DFT results

With SevenNet-0 (machine-learned potential), we obtain for NbPdGe [P63/mmc] an elastic constant C44 of 38.31 GPa, a Poisson's ratio (Hill average) of 0.396, a longitudinal speed of sound in a polycrystal of 4.967 km/s, a transverse speed of sound in a polycrystal of 2.059 km/s and an elastic Debye temperature of 276.1 K.
With B3LYP, we obtain for Sr2Pb2Ge2Sb3As [Cm] (remark: doubtful: it includes the strain energy of another functional's geometry) an energy of mixing from Sr2Ge4Sb3As and Sr2Pb4Sb3As in the Cm structure of 18.71 meV/atom.
With DFT (r2SCAN), we obtain for PbPtS [#29] a formation energy of -0.5 eV/atom.
With LDA+U, we obtain for Rb2CaCl2Br2 [I4/mmm] an electron effective mass of 0.38 m_e.
Calculations on Ba2AlO3Cl [P4/nmm] with DFT (r2SCAN) yield a formation energy of -3.0 eV/atom.
With DFT (r2SCAN), we obtain for rhombohedral BaO3Ti [#160] an elastic constant C33 of 247.9 GPa, an elastic constant C44 of 43.35 GPa, a Poisson's ratio (Hill average) of 0.292, a longitudinal speed of sound in a polycrystal of 5.705 km/s, a transverse speed of sound in a polycrystal of 3.095 km/s and an elastic Debye temperature of 437.3 K. When BaO3Ti (P4mm) is measured, the Poisson's ratio is 0.3 (ceramic, poled, 5.55 g/cm3), the longitudinal speed of sound is 5.3 km/s (piezoelectric transducer material) and the transverse speed of sound is 3.16 km/s (ceramic, poled, 90° cut to poling axis).
Calculations on AlNbO4 [I-4m2] with AM05 yield a theoretical smallest direct gap of 1.856 eV.
With PET-MAD-S 1.6 (machine-learned potential), we obtain for La2Ru2GeSi [P4mm] a shear modulus (Hill average) of 35.50 GPa, a Young's modulus (Hill average) of 88.40 GPa, an elastic constant C11 of 139.8 GPa, an elastic constant C12 of 61.54 GPa, an elastic constant C13 of 27.12 GPa and an elastic constant C33 of 64.00 GPa.
Calculations on F6GeLiRb [#149] (shear strain of +1.2% between the [0001] and [1-100] directions) with HSE06+BSE yield a binding energy of the lowest direct exciton of 3.098 eV, an energy of the lowest bright exciton of 6.540 eV and a refractive index at 589 nm with excitons of 1.439.
Calculations on MgRu2Ge2 [I4/mmm] with HISS yield a bulk modulus of 152 GPa.
With DFT (r2SCAN), we obtain for CaPbSr2Te4 [#10] (uniaxial strain ε = +0.5% along [001]) (remark: without LO-TO splitting) a highest zone-center phonon of 174 cm-1.
Calculations on rock-salt GaP with HISS yield a density of states within about 0.2 eV of the Fermi level of 0.435 states/eV per atom and a mean Fermi velocity of 8.712 10⁵ m/s.